- hexagonal BaGaAl (11$\bar{2}$0) (P$\bar{6}$m2), 17.7 Å film: MACE-MPA-0 (machine-learned potential) E$_{surf}$ 0.7 J m⁻²
- monoclinic NbSn$_2$S$_4$Se$_2$ (C2/m): r²SCAN+D3(BJ) mean interlayer spacing ⟨d⟩ 5.959 angstrom
- monoclinic Na$_2$TlInS$_4$ (P2/m), zinc atom occupying a thallium lattice site (Zn$_{Tl}$), 1 in 4: r2SCAN substitution energy E$_{sub}$ 0.2 eV
- monoclinic RbSbO$_2$ (001) (C2/c), 4.7 Å film: PBEsol E$_{surf}$ 0.3 J m⁻²
- rhombohedral Ag$_5$Cu$_2$ (11$\bar{2}$0) (R$\bar{3}$m), 7.0 Å film: r²SCAN+SOC (remark: doubtful: it includes the strain energy of another functional's geometry) E$_{surf}$ 1.1 J m⁻²
- rhombohedral La$_2$Nb$_{25}$C$_{27}$ (R$\bar{3}$m), far pair: HSE06 (remark: doubtful: it includes the strain energy of another functional's geometry) pair binding energy (negative = bound) -0.302 eV
- orthorhombic Cu$_2$MnSiSe$_4$ (Pmn2$_1$), gallium atom occupying a silicon lattice site (Ga$_{Si}$), 1 in 4: r2SCAN net spin magnetization integrated over the cell 19 μ_B, maximum spin magnetic moment on a single atom 4.383 μ_B
- orthorhombic CsNaHgS$_2$ (Cmme), cadmium atom occupying a mercury lattice site (Cd$_{Hg}$), 1 in 6: HISS calculated maximum gap around the Fermi energy 3.906 eV, calculated electronic gap between occupied and empty levels 3.906 eV
- orthorhombic ordered K$_{0.2}$Na$_{0.8}$I (100) (Immm), 6.9 Å film: TASK ionization potential 5.6 eV
- tetragonal Ti$_2$NbMo$_5$ (I4/mmm), tantalum atom occupying a niobium lattice site (Ta$_{Nb}$), 1 in 4: mBEEF mean density of states in a window of roughly ±0.4 eV centred on E$_F$ 0.956 states/eV per atom
- tetragonal Ag$_2$Cu (110) (P4/nmm), 8.0 Å film: HSE06 (remark: doubtful: it includes the strain energy of another functional's geometry) E$_{surf}$ 0.9 J m⁻²
- TaNbP4 (P1): PBEsol atomic volume 16 Å3/atom
- monoclinic Ca$_3$ScNBiSb (C2/c): r2SCAN atomic volume 25 Å3/atom
- tetragonal Pt$_2$AgGa$_2$ (100) (P4/mbm), 11.1 Å film: optB88-vdW (remark: doubtful: it includes the strain energy of another functional's geometry) E$_{surf}$ 1.4 J m⁻²
- trigonal AgTlSnF$_6$ (P312), neutral argon interstitial (Ar$_{i}$), 27-atom cell, from the pure elements: PET-OMat-S (machine-learned potential) formation enthalpy 0.5 eV
- Sc2AuAl3 (P63/mmc), (10-10) surface, 13.9 Å film: r2SCAN mean distance to the closest neighbouring atom 2.762 angstrom, film thickness t from the outermost nuclear positions 12.74 angstrom, shortest interatomic distance d$_{min}$ 2.504 angstrom
- corundum-type vanadium trioxide (R$\bar{3}$c), iron atom occupying a vanadium lattice site (Fe$_{V}$), 1 in 16: r2SCAN unit-cell parameter a 4.980 angstrom, lattice parameter c 13.94 angstrom, ⟨d⟩ from the doped site to its 6 NNs 2.082 angstrom, volume change per atom -0.263 %
- monoclinic V$_6$C$_5$ (C2/m), neutral nitrogen interstitial (N$_{i}$), 33-atom cell: PBEsol mean density of states in a window of roughly ±0.4 eV centred on E$_F$ 0.515 states/eV per atom
- monoclinic ordered In$_{0.375}$Al$_{0.625}$N (Cm), neutral vacancy on the indium sublattice (V$_{In}$) (site 3 of 3), 48-atom cell, from the pure elements: HSE06 (remark: doubtful: it includes the strain energy of another functional's geometry) formation enthalpy 6.2 eV
- tetragonal potassium tetrafluoroargentate (KAgF$_4$) (I4/mcm), neutral silver self-interstitial (Ag$_{i}$), 24-atom cell: PBEsol (remark: doubtful) net spin magnetization integrated over the cell 1 μ_B
- triclinic Ca$_3$IrSn$_3$ (P$\bar{1}$), neutral nitrogen interstitial (N$_{i}$), 28-atom cell, from the pure elements: PBEsol formation enthalpy 0.2 eV
- L12 MnPd$_3$ (111), 8.9 Å film: r2SCAN net magnetic moment μ 1.3 Bohr magnetons per atom
- orthorhombic Ba$_2$HfOS$_3$ (010) (Immm), 7.5 Å film: HSE06 mean distance to the closest neighbouring atom 2.583 angstrom, film thickness t from the outermost nuclear positions 5.237 angstrom, shortest interatomic distance d$_{min}$ 2.065 angstrom
- tetragonal TiRhCu$_2$ (I4/mmm), hafnium atom occupying a titanium lattice site (Hf$_{Ti}$), 1 in 9: r2SCAN substitution energy E$_{sub}$ -0.2 eV